* zirconium tungsten carbide (ZrW2C2) (Immm): r²SCAN+SOC volume 13.4 A^3/atom